Crystal & Symmetry & Functional & Result \\
\hline
tetragonal Mn$_2$RhIr$_9$ & P4/mmm & r²SCAN & electrons per atom (filled shells, Mn 3d) 5.6; band centre from the Fermi level (filled shells, Mn 3d) -2.97 eV; electrons per atom (filled shells, Rh 4d) 8.1; band centre from the Fermi level (filled shells, Rh 4d) -3.70 eV; electrons per atom (filled shells, Ir 5d) 7.9; band centre from the Fermi level (filled shells, Ir 5d) -3.67 eV \\
C10H10Br4 & P21/c & r2SCAN+rVV10 & electrons per atom (filled shells, C 2p) 3.1; electrons per atom (filled shells, H 1s) 0.7; band centre from the valence band top (filled shells, H 1s) -5.54 eV; electrons per atom (filled shells, Br 4p) 5.2; band centre from the valence band top (filled shells, Br 4p) -1.59 eV \\
tetragonal Sc$_5$Pd$_4$Sn & P4/mmm & r²SCAN & electrons per atom (filled shells, Sc 3d) 1.8; band centre from the Fermi level (filled shells, Sc 3d) -2.35 eV; electrons per atom (filled shells, Pd 4d) 9.3; band centre from the Fermi level (filled shells, Pd 4d) -3.72 eV; electrons per atom (filled shells, Sn 5s) 1.5; band centre from the Fermi level (filled shells, Sn 5s) -7.86 eV \\
tetragonal Ca$_2$Au$_4$GaAl$_3$ & P$\bar{4}$m2 & r²SCAN & electrons per atom (filled shells, Al 3p) 2.5; band centre from the Fermi level (filled shells, Al 3p) -3.20 eV \\
monoclinic CrTi$_2$S$_6$ & C2/m & r2SCAN+rVV10 & electrons per atom (filled shells, Cr 3d) 4.8; band centre from the Fermi level (filled shells, Cr 3d) -2.15 eV; electrons per atom (filled shells, Ti 3d) 2.6; electrons per atom (filled shells, S 3p) 4.5; band centre from the Fermi level (filled shells, S 3p) -2.61 eV \\
tetragonal Li$_5$La$_5$Si$_4$N$_{12}$ & P$\bar{4}$b2 & r²SCAN & electrons per atom (filled shells, N 2p) 4.3; band centre from the valence band top (filled shells, N 2p) -1.84 eV \\
tetragonal La$_3$O$_4$Te & P4/mmm & r²SCAN & electrons per atom (filled shells, La 5d) 1.3; band centre from the Fermi level (filled shells, La 5d) -1.76 eV; electrons per atom (filled shells, La 4f) 0.2; band centre from the Fermi level (filled shells, La 4f) -0.88 eV; electrons per atom (filled shells, O 2p) 4.7; band centre from the Fermi level (filled shells, O 2p) -1.23 eV \\
orthorhombic Y$_4$AuS$_2$ & Cmcm & r²SCAN & electrons per atom (filled shells, Y 4d) 2.1; band centre from the Fermi level (filled shells, Y 4d) -2.53 eV; electrons per atom (filled shells, Au 5d) 9.5; band centre from the Fermi level (filled shells, Au 5d) -4.96 eV; electrons per atom (filled shells, S 3p) 4.6; band centre from the Fermi level (filled shells, S 3p) -5.19 eV \\
monoclinic V$_5$Ru$_6$Ge & P2/m & r²SCAN & electrons per atom (filled shells, Ge 4p) 2.9; band centre from the Fermi level (filled shells, Ge 4p) -4.82 eV \\
PbCuAs2O7 & P21/c & r2SCAN+U & electrons per atom (filled shells, As 4s) 0.5; band centre from the valence band top (filled shells, As 4s) -8.91 eV; electrons per atom (filled shells, As 4p) 1.2; band centre from the valence band top (filled shells, As 4p) -5.04 eV; electrons per atom (filled shells, O 2p) 5.0; band centre from the valence band top (filled shells, O 2p) -2.78 eV \\
monoclinic Na$_2$CuSbS$_3$ & P2$_1$/c & r²SCAN & electrons per atom (filled shells, Cu 3d) 9.7; band centre from the valence band top (filled shells, Cu 3d) -1.72 eV; electrons per atom (filled shells, Sb 5s) 1.7; band centre from the valence band top (filled shells, Sb 5s) -9.11 eV; electrons per atom (filled shells, Sb 5p) 2.6; electrons per atom (filled shells, S 3p) 4.9 \\
Ca4PdAg2 & R-3m & r²SCAN & electrons per atom (filled shells, Pd 4d) 9.7; band centre from the Fermi level (filled shells, Pd 4d) -2.81 eV; electrons per atom (filled shells, Ag 4d) 9.9; band centre from the Fermi level (filled shells, Ag 4d) -5.27 eV \\
trigonal K$_2$Pa(PO$_4$)$_2$ & P$\bar{3}$ & r²SCAN & electrons per atom (filled shells, P 3p) 1.0; band centre from the valence band top (filled shells, P 3p) -8.08 eV; electrons per atom (filled shells, O 2p) 4.9; band centre from the valence band top (filled shells, O 2p) -5.80 eV \\
orthorhombic La$_4$CoSnBi & Cmcm & r²SCAN & electrons per atom (filled shells, La 5d) 2.1; band centre from the Fermi level (filled shells, La 5d) -1.95 eV; electrons per atom (filled shells, La 4f) 0.2; band centre from the Fermi level (filled shells, La 4f) -1.44 eV; electrons per atom (filled shells, Co 3d) 7.9; band centre from the Fermi level (filled shells, Co 3d) -2.13 eV \\
Sr4Zn2In & R-3m & r²SCAN & electrons per atom (filled shells, Zn 3d) 10; band centre from the Fermi level (filled shells, Zn 3d) -7.35 eV; electrons per atom (filled shells, In 5s) 1.7; band centre from the Fermi level (filled shells, In 5s) -5.15 eV; electrons per atom (filled shells, In 5p) 3.5; band centre from the Fermi level (filled shells, In 5p) -1.14 eV \\
orthorhombic La$_2$Cu$_2$In & Cmmm & r²SCAN & electrons per atom (filled shells, In 5s) 1.2; band centre from the Fermi level (filled shells, In 5s) -5.34 eV; electrons per atom (filled shells, In 5p) 2.1; band centre from the Fermi level (filled shells, In 5p) -1.49 eV \\